First-principles data

Q: What does r2SCAN+U give for CaFeZrNbO7 (Cc)?
A: The calculated minimum direct band gap is 2.71 eV.

Task: estimate the HSE06 result for monoclinic TlYS2O8 (C2/m, No. 12).
Answer: calculated minimum direct band gap 6.86 eV, calculated electronic band gap Eg with SOC included 6.43 eV and calculated smallest direct gap including spin–orbit coupling (SOC) 6.52 eV

Q: What does HSE06 give for rhombohedral ordered Rb0.375K0.625H (R-3m, No. 166)?
A: The calculated minimum direct band gap is 3.99 eV and the calculated electronic band gap Eg with SOC included is 3.99 eV.

Task: estimate the r2SCAN result for CuFeRhS4 (P4122).
Answer: calculated minimum direct band gap 0.26 eV

Q: What does HSE06 give for monoclinic C13H12N2O4 (P21, No. 4)?
A: The calculated minimum direct band gap is 3.86 eV and the calculated electronic band gap Eg with SOC included is 3.84 eV.

Task: estimate the HSE06 result for C16H18S2 (P-1).
Answer: calculated minimum direct band gap 4.17 eV and calculated electronic band gap Eg with SOC included 4.17 eV

Q: What does HSE06 give for Ac3PtO6 (P2/m)?
A: The calculated minimum direct band gap is 1.64 eV.

Q: What does r2SCAN+rVV10 give for TlGeICl2 (Cm)?
A: The calculated minimum direct band gap is 0.81 eV and the calculated electronic band gap Eg with SOC included is 0.79 eV.

Task: estimate the GW (G₀W₀@r2SCAN) result for rhombohedral Sb2TeSe2 (R-3m, No. 166).
Answer: calculated minimum direct band gap 0.70 eV, quasi-particle pole strength at the valence band top 0.75, QP weight at the CBM 0.77, calculated electronic band gap Eg with SOC included 0.45 eV and calculated smallest direct gap including spin–orbit coupling (SOC) 0.45 eV

Q: What does r2SCAN+rVV10 give for monoclinic Ba6Sb2AsN (P21/c, No. 14)?
A: The calculated minimum direct band gap is 0.95 eV and the calculated electronic band gap Eg with SOC included is 0.95 eV.

Q: What does HSE06 give for monoclinic TaPbRbS4 (P21/m, No. 11)?
A: The calculated minimum direct band gap is 3.43 eV, the calculated electronic band gap Eg with SOC included is 3.04 eV and the calculated smallest direct gap including spin–orbit coupling (SOC) is 3.09 eV.

Q: What does r2SCAN+rVV10 give for Cs2EuH4 (I4/mmm)?
A: The calculated minimum direct band gap is 0.32 eV.